DFT results

## aqueous conversion of [In(C2H6O7P2)(OH)(H2O)3] (octahedral, singlet, ligand bound by 2 phosphoryl O, protonated at alcohol O and phosphoryl O ×2) to [In(C2H5O7P2)(H2O)4] (pentagonal bipyramidal, singlet, ligand bound by 3 phosphoryl O, protonated at alcohol O and phosphoryl O), balanced by liquid water; ligand, in any protonation state: 1-hydroxyethane-1,1-diphosphonate
r2SCAN-D4/SMD//B3LYP-D4 with no outer waters results
remark: not checked against measurements
ΔG⦵ at 25 °C: 22.1 kJ mol⁻¹

## gaseous Ir(C5Me5)(CO)2, name: dicarbonyl(pentamethylcyclopentadienyl)iridium
ωB97M-V//ωB97X-D3(BJ) results
C 2p character of the vertically ionized orbital: 60 %
Ir 5d character of the vertically ionized orbital: 19 %
O 2p character of the vertically ionized orbital: 12 %
H 1s character of the vertically ionized orbital: 5 %
root-mean-square orbital radius r_rms of the electron removed by vertical ionization: 2.3 Å

## gaseous BiH2(iPr)
PBE0-D3(BJ) results
dipole moment: 1.06 D
ε_HOMO: -6.77 eV
calculated HOMO–LUMO gap: 6.21 eV
zero-point vibrational energy: 276.7 kJ mol⁻¹
S°(298 K): 354 J/(mol K)
harmonic wavenumber of the strongest infrared band: 1813 cm^-1

## orthorhombic Al3 Ni5 (space group Cmmm), O_i, axes labelled so that a is shorter than b
PBEsol + defect scattering theory results
remark: not checked against measurements
direction-averaged residual resistivity per atomic percent in the dilute limit: 21.7 μΩ cm per at.%

## diamond cubic Si (space group Fd-3m), interstitial Sc, charge 0, spin 3/2, about Td symmetry, nucleus: Sc with 10 Si at 2.50 to 2.79 Å, part of the defect and with the most spin
DD-PBE0 on HSE06 geometries results
remark: not checked against measurements; the ground state is unsure; sensitive to the k-mesh
⁴⁵Sc quadrupolar coupling constant C_Q: 0.00 MHz

## beta-silicon nitride, H_i–Mg_Si, charge -1, atom: N with 2 Si at 1.65 Å and 1 Mg at 1.91 Å, 1.9 Å from the defect
r2SCAN meta-GGA results
ground-state partial charge on nitrogen from Bader analysis: -2.29 e
Bader charge difference Δq of N (defective minus pristine crystal): 0.02 e

## Li + Xe system (two neutral atoms in free space), lowest state found, E(AB) − E(A) − E(B)
scalar-relativistic MP2 results
remark: not checked against measurements
V(r = 0.9 Å): 66.32 eV
V(r = 1 Å): 46.70 eV
V(r = 1.1 Å): 33.63 eV
V(r = 1.2 Å): 24.40 eV
V(r = 1.3 Å): 17.67 eV
V(r = 1.4 Å): 12.71 eV

## wurtzite AlN with Y on 33.3% of the cation sites, (0001) film at +3% biaxial strain, one quasi-random Al32Y16N48 cell
r2SCAN+rVV10 results
remark: not checked against measurements
static dielectric tensor component ε_11 = ε_22 at constant strain (3 ∥ c): 11.14
clamped static relative permittivity along the c axis: 15.01

## amorphous Ta2O5 with 4.7 OH per nm², carrying the product of O-H* + MoF6 → O-MoF5* + HF, reaction MoF5* + H2 → MoHF4* + HF, 1.27 nm² cell
rev-vdW-DF2//r2SCAN+rVV10 results
remark: not checked against measurements; a lower path may exist; one patch of a glass that a learned potential made; the precursor's own reaction is doubtful; the slab has a lower form
surface reaction barrier starting from the adsorbed state: 1.45 eV
ΔE_TS (vs. separated reactants): 1.36 eV

## a-WO3 with 4.1 OH/nm² (W native oxide model), reaction O-H* + HfCp2Cl2 → O-Hf(C5H5)Cl2* + CpH (HfCp2Cl2 = dichlorobis(cyclopentadienyl)hafnium), surface cell area 1.46 nm²
r2SCAN+rVV10 results
remark: this method missed its lab check on barriers; a lower path may exist; one patch of a glass that a learned potential made
surface reaction barrier starting from the adsorbed state: 1.29 eV
ΔE_TS (vs. separated reactants): 0.28 eV

## free-standing (110) slab of monoclinic (P21/c) Hf0.5Zr0.5O2 with 8 cation layers, 3 H2O adsorbed on each side of the slab per 38 Å² cell, alternating Hf and Zr cation planes
one-shot HSE06 on r2SCAN+rVV10 orbitals and geometries results
remark: this method missed its lab check; sensitive to the arrangement of H; the k-mesh can miss a band edge
IE from the bulk valence band edge (higher-E_vac face): 6.96 eV
bulk-based ionization potential (IP) of the surface with lower E_vac: 6.85 eV

## otherwise H-covered (11-20) surface of 4H-SiC, reaction BH2* → BH* + H* (decomposition of an adsorbed fragment; the group's H moves to a surface C atom that is bonded to its site) at two bonded surface atoms (Si-BH2 and bare C), 1.07 nm² supercell
HSE06-D3(BJ)//r2SCAN+rVV10 results
remark: r2SCAN+rVV10 missed its lab check on barriers; other bonds change too; the surface rearranged as it relaxed
barrier height with respect to the start of the path: 1.93 eV
activation energy of the reverse reaction: 1.07 eV

## amorphous oxide with a metal composition of In:Ga:Zn = 1:3:2, O atom (bonded to 3 Ga at 1.87 to 1.89 Å), no defects, quench #2
HSE06 on r2SCAN geometries results
remark: such values missed their lab check; a learned potential made the glass
¹⁷O quadrupole coupling constant (C_Q): 6.23 MHz

## [Co(NH3)5(H2O)]³⁺ + NH3 ⇌ [Co(NH3)6]³⁺ + H2O in water
PBE0-D3(BJ)/SMD//B3LYP-D4 with 12 explicit outer waters results
remark: the same calculation in ωB97M-V/SMD missed its lab check; the method's mean absolute error on like measurements is 2.2 log units
log10 of the complex formation constant at 25 °C: 6.6

## gas-phase dissociative electron attachment e⁻ + Rh(hfac)(C2H4)2 → Rh(C2H4)2⁻ + hfac, hfac: hexafluoroacetylacetonato
r2SCAN-D4//ωB97X-D3(BJ) results
remark: not checked against measurements
thermochemical threshold E_th(0 K): 3.11 eV

## gaseous YH2(NH2), name: amidodihydridoyttrium
ωB97M-V//ωB97X-D3(BJ) results
yttrium 5s content of the orbital containing the added electron in the relaxed negative ion: 32 %
yttrium 4d content of the orbital containing the added electron in the relaxed negative ion: 22 %
hydrogen 1s content of the orbital containing the added electron in the relaxed negative ion: 5 %
proportion of the added electron's orbital lying outside the occupied shells of the free atoms at the optimized anion geometry: 39 %
rms radius of the added electron's orbital at the anion equilibrium geometry: 2.7 Å

## monoclinic hafnium oxide (space group P2_1/c), V_O–Si_Hf, charge +1, spin 1/2, on the O site with 3 Hf at a mean 2.08 Å, about C1 symmetry, nucleus: Hf with 7 O at 2.02 to 2.36 Å, 3.46 Å from the atom with the most spin
r2SCAN on HSE06 geometries results
remark: hardly checked against measurements for such a metal; this charge is never the stable one; the orbital term is left out, and may be large; the isotropic part lacks core polarization
A_iso(¹⁷⁷Hf): 11.1 MHz
dipolar ¹⁷⁷Hf hyperfine coupling constant T (A∥ = a_iso + 2T): 0.29 MHz

## magnesium-doped wurtzite ZnS (8.33% of cation sites), fully relaxed Zn44Mg4S48 supercell, one special quasi-random structure
r2SCAN+rVV10 results
remark: not checked against measurements
unit-cell edge length a: 3.809 Å
lattice constant c: 6.246 Å

## 5-atom manganese nucleus on the surface of monolayer WS2, lowest-energy structure found, unreacted with the surface
r2SCAN+rVV10 results
remark: this method missed its lab check
energy gain per atom on clustering of isolated adatoms (positive if clustering is favorable): 0.98 eV
E_detach (one atom to an isolated adatom): 1.23 eV
average binding energy per atom of the supported cluster, free-atom reference (positive = bound): 1.63 eV

## interstitial O in a-InGaZnO4 cooled at a rate of 270 K ps⁻¹, site that forms a peroxide in charge state 0, with one O bonded to Zn at 1.94 and 1.98 Å and the other to Zn at 1.93 Å and In at 2.15 Å
HISS results
remark: a learned potential made the glass; not checked against measurements, and a related check on crystals missed; a single hole may be bound too weakly; one site in one model
effective electron correlation energy (U): 0.08 eV

## cubic rhodium (space group Fm-3m), kink in the close-packed type-B ledge, whose riser is a triangular microfacet, on the (111) surface, 10-fold coordinated Rh site (neighbors within 3.20 Å) on vicinal (9 11 5) with 7.7 Å wide terraces and a kink–kink distance of 6.7 Å, no reconstruction
DFT (PBEsol) results
outward displacement from the bulk position normal to the vicinal surface: 0.02 Å
mean bond strain with respect to the bulk crystal: -0.2 %
occupied d-band center relative to the Fermi level: -2.73 eV

## the gas-phase reaction InMe3 + NH3 → InMe2(NH2) + CH4
ωB97M(2)//PBE0-D3(BJ) results
remark: not checked against measurements
ΔH_298K for the reaction: -48.2 kJ mol⁻¹

## gaseous Hf(OMe)4(PH3)⁻, doublet, anion of: tetramethoxo(phosphine)hafnium
ωB97X-D3(BJ) results
remark: the ion is at best metastable
phosphine ligand Hirshfeld spin population: 0.58

## OH-terminated amorphous Al2O3 (7.2 OH nm⁻²), aniline adsorbed, surface cell area 1.11 nm², p = 10 Pa
transition-state theory on optB88-vdW//r2SCAN+rVV10 results
remark: not checked against measurements; one patch of a glass that a learned potential made; the slab has a lower form
log10 of the fractional coverage of physisorbed or chemisorbed intact molecules in equilibrium with the gas at 250 °C, not counting reactions: -0.5

## clean Cu(111), reaction [C4H9S]* + Ru(tmm)(CO)3 → [C4H9S]Ru(tmm)(CO)2* + CO (Ru(tmm)(CO)3 = tricarbonyl(trimethylenemethane)ruthenium) at a full inhibitor layer of butanethiol (bound by BuSH → C4H9S* + ½ H2; 6.1 per nm²), less one molecule per cell,, surface cell area 1.48 nm², p = 10 Pa
transition-state theory on rev-vdW-DF2//r2SCAN+rVV10 results
remark: not checked against measurements; a higher saddle may lie on the way; from a constrained structure, not a true saddle; with estimated vibrations
log10 of the site-normalised net rate (s⁻¹) at 150 °C, parallel reactions not considered: -32.4
log10 of the site-normalised net rate (s⁻¹) at 250 °C, parallel reactions not considered: -26.3
log10 of the site-normalised net rate (s⁻¹) at 350 °C, parallel reactions not considered: -22.2

## elementary step CH2NH* + * → CH2* + NH* on Mo(111)
rev-vdW-DF2 results
remark: not checked against measurements
ΔE of reaction with adsorbates at infinite separation: -0.45 eV

## phosphorus at the coincidence-lattice interface between the (110) face of Mo and the (001) face of TiN, one solute atom per 0.84 nm², with TiN strained -1.9% and -4.1% to fit a 12:10 surface-cell match at 26.2° rotation
DFT (PBEsol) results
remark: the same calculation in r2SCAN missed its lab check; an idealized interface, with no sites tried inside the TiN; the fracture surfaces are metastable
change in ideal work of separation per segregant atom, Rice-Wang thermodynamic model, segregant on the TiN fracture surface (negative if embrittling): 3.33 eV

## cubic cobalt disilicide (space group Fm-3m), isolated 1.24 nm thick (100) slab, 9-atomic-layer slab, Si termination on both surfaces, 300 K, current ∥ [011], atomic-sphere projection
r2SCAN meta-GGA results
relative contribution of atomic layer 1 from the top (silicon) to the ballistic conductance: 10.1 %
relative contribution of atomic layer 2 from the top (cobalt) to the ballistic conductance: 20.1 %
relative contribution of atomic layer 3 from the top (silicon) to the ballistic conductance: 3.9 %
relative contribution of atomic layer 4 from the top (cobalt) to the ballistic conductance: 14.1 %
relative contribution of atomic layer 5 from the top (silicon) to the ballistic conductance: 3.7 %

## tetragonal P42/nmc Hf0.5Zr0.5O2 with Y substituting 6.25% of the cation sites and charge-compensating vacancies on 1.56% of the O sites, lattice-matched to the polar phase's (111) plane under -1% biaxial strain, own minimum-energy orientation, cation disorder from a single Hf15Zr15Y2O63 SQS
r2SCAN+rVV10 results
remark: not checked against measurements
smallest pseudocubic lattice constant: 5.089 Å
intermediate pseudocubic lattice constant: 5.093 Å
longest pseudocubic lattice parameter: 5.163 Å

## CHF3 adsorbed on bare Co(0001), coverage 1.19 per nm², intact
r2SCAN+rVV10 results
remark: this method missed its lab check
energy of adsorption, negative when adsorption is favorable: -0.24 eV

## C2* decomposition to 2 C* over NiSi2(111) with Si termination
harmonic transition-state theory on r2SCAN+rVV10//rev-vdW-DF2 results
remark: the same calculation in rev-vdW-DF2 missed its lab check on barriers; the surface itself rearranges; a much lower path may exist
log10 of the forward rate constant in s⁻¹ at 200 °C: -22.6
log10 of the forward rate constant in s⁻¹ at 300 °C: -16.4
log10 of the forward rate constant in s⁻¹ at 400 °C: -12.1
common logarithm of the rate constant of the back reaction in s⁻¹ per site, at 300 °C and unit coverages: 5.5

## gaseous SbCl2I, name: dichloroiodoantimony
ωB97X-D3(BJ) results
net Hirshfeld charge on the Sb atom: 0.43 e
Hirshfeld partial charge on each chlorine atom: -0.17 e
net Hirshfeld charge on the I atom: -0.09 e